DFT results

## Cs3K9In2As6 in Pm
DFT (PBE) results
remark: doubtful: the gap is so narrow that the bands may be inverted
directional harmonic mean hole mass ⟨1/m$_h$*⟩⁻¹: 2.286 m_0

## Rb2HfI2Cl4 in I4/mmm
DFT (PBE) results
directional harmonic mean hole mass ⟨1/m$_h$*⟩⁻¹: 1.536 m_0

## PbGe$_4$C$_5$ in #160
GFN1-xTB (tight binding) results
directional harmonic mean hole mass ⟨1/m$_h$*⟩⁻¹: 0.770 m_0

## Al4AsP3 in P-43m
DFT (PBE) results
directional harmonic mean hole mass ⟨1/m$_h$*⟩⁻¹: 0.315 m_0
G$_{VRH}$: 45.28 GPa
Hill Young's modulus E$_H$: 114.0 GPa
ω$_{max}$(Γ) of the simulation cell: 414.5 cm-1
ΔE$_{mix}$ vs. F-43m AlAs and F-43m AlP: 6.184 meV per atom
Poisson's ratio (Hill): 0.259

## InGaTe5 in I-4
DFT (PBE) results
directional harmonic mean hole mass ⟨1/m$_h$*⟩⁻¹: 0.303 m_0

## defect stannite ZnIn$_2$Se$_4$
r2SCAN meta-GGA results
directional harmonic mean hole mass ⟨1/m$_h$*⟩⁻¹: 0.322 m_0

## KMg2Zn2AsO3 in Amm2
WC results
remark: doubtful
directional harmonic mean hole mass ⟨1/m$_h$*⟩⁻¹: 0.532 m_0

## CdZn$_5$Te$_2$SSe$_3$ in #8
DFT-LDA results
directional harmonic mean hole mass ⟨1/m$_h$*⟩⁻¹: 0.221 m_0
ΔE$_{mix}$ vs. Cm CdZn$_5$S$_3$Se$_3$ and Cm CdZn$_5$Te$_3$Se$_3$: 6.184 meV per atom

## Cd2ZnTe3 in Cmc21
RPBE results
directional harmonic mean hole mass ⟨1/m$_h$*⟩⁻¹: 0.223 m_0

## Li$_{12}$Cl$_9$IBr$_2$ in #12
LAK results
directional harmonic mean hole mass ⟨1/m$_h$*⟩⁻¹: 0.873 m_0

## La$_2$O$_2$Bi$_2$Se$_3$S, two-dimensional crystal
DFT (PBE) results
directional harmonic mean hole mass ⟨1/m$_h$*⟩⁻¹: 0.147 m_0

## SnGeSSe3 in Cm, sheet, 1 layer
PBE+D3(BJ) results
directional harmonic mean hole mass ⟨1/m$_h$*⟩⁻¹: 0.367 m_0

## ordered InGa$_{0.5}$Al$_{0.5}$O$_3$ in #8
r²SCAN+D4 results
remark: doubtful
directional harmonic mean hole mass ⟨1/m$_h$*⟩⁻¹: 1.017 m_0

## SnPt$_2$S$_2$Se$_4$ in #5
r²SCAN+D3(BJ) results
directional harmonic mean hole mass ⟨1/m$_h$*⟩⁻¹: 0.689 m_0

## ZrSSe in P3m1, sheet, 3 layers
PBE+D3(BJ) results
directional harmonic mean hole mass ⟨1/m$_h$*⟩⁻¹: 0.214 m_0

## Mg2Zn2Cd2SSe5 in P3m1
DFT (PBE) results
directional harmonic mean hole mass ⟨1/m$_h$*⟩⁻¹: 0.370 m_0
ΔE$_{mix}$ vs. P3m1 Mg$_2$Zn$_4$SSe$_5$ and P3m1 Mg$_2$Cd$_4$SSe$_5$: 18.77 meV per atom

## Sb2S3 in R-3m
PBE+D3(BJ) results
remark: doubtful: the gap is so narrow that the bands may be inverted
directional harmonic mean hole mass ⟨1/m$_h$*⟩⁻¹: 0.258 m_0

## ordered Sn$_{0.25}$Si$_{0.75}$O$_2$ in #5
DFT (PBEsol) results
remark: doubtful
directional harmonic mean hole mass ⟨1/m$_h$*⟩⁻¹: 4.074 m_0

## Na$_2$HfWO$_6$ in #148
DFT (PBE) results
remark: doubtful
directional harmonic mean hole mass ⟨1/m$_h$*⟩⁻¹: 4.610 m_0

## GeBi$_2$Te$_4$ in #160
DFT-LDA results
directional harmonic mean hole mass ⟨1/m$_h$*⟩⁻¹: 0.227 m_0

## ordered BiSeI$_{0.75}$Br$_{0.25}$ in #6
rev-vdW-DF2 results
directional harmonic mean hole mass ⟨1/m$_h$*⟩⁻¹: 0.852 m_0

## ScIn$_3$O$_6$ in #155
DFT (PBEsol) results
remark: doubtful
directional harmonic mean hole mass ⟨1/m$_h$*⟩⁻¹: 1.882 m_0

## ordered In$_{0.375}$Ga$_{0.375}$Al$_{0.25}$N in #8
DFT-LDA results
directional harmonic mean hole mass ⟨1/m$_h$*⟩⁻¹: 0.381 m_0

## K3NaIn4Te8 in P422
DFT (PBEsol) results
directional harmonic mean hole mass ⟨1/m$_h$*⟩⁻¹: 0.537 m_0
ΔE$_{mix}$ vs. I4/mcm KInTe$_2$ and I4/mcm NaInTe$_2$: 2.713 meV per atom

## Rb$_2$SnBr$_3$I$_3$ in #42
DFT (PBEsol) results
remark: doubtful: the gap is so narrow that the bands may be inverted
directional harmonic mean hole mass ⟨1/m$_h$*⟩⁻¹: 0.629 m_0

## 1T-HfS$_2$, two-dimensional crystal, 3 monolayers
optB88-vdW results
directional harmonic mean hole mass ⟨1/m$_h$*⟩⁻¹: 0.283 m_0

## rhombohedral CrCl3 in R-3, sheet, 2 layers
rev-vdW-DF2 results
directional harmonic mean hole mass ⟨1/m$_h$*⟩⁻¹: 2.789 m_0
largest local spin magnetic moment μ$_{spin}$: 2.843 Bohr magnetons

## WMoS3Se in Cm, sheet, 2 layers
PBE+D3(BJ) results
directional harmonic mean hole mass ⟨1/m$_h$*⟩⁻¹: 1.095 m_0

## In$_2$Te$_5$ in #87
DFT (PBEsol) results
directional harmonic mean hole mass ⟨1/m$_h$*⟩⁻¹: 0.291 m_0
G$_{VRH}$: 15.26 GPa
Hill Young's modulus E$_H$: 36.38 GPa
second-order elastic constant C$_{11}$: 42.34 GPa
second-order elastic constant C$_{12}$: 3.50 GPa
second-order elastic constant C$_{13}$: 8.45 GPa

## ordered Cd$_{0.4}$Hg$_{0.2}$Zn$_{0.4}$Se$_{0.2}$S$_{0.8}$ in #8
DFT (PBE) results
directional harmonic mean hole mass ⟨1/m$_h$*⟩⁻¹: 0.226 m_0
ΔE$_{mix}$ vs. Cm Cd$_2$HgZn$_2$S$_5$ and Cm Cd$_2$HgZn$_2$Se$_5$: 5.184 meV per atom

## Al$_2$ZrO$_5$ in #63
DFT (PBE) results
directional harmonic mean hole mass ⟨1/m$_h$*⟩⁻¹: 1.156 m_0

## MgZnSnGeN4 in P1
GLLB-SC results
directional harmonic mean hole mass ⟨1/m$_h$*⟩⁻¹: 0.523 m_0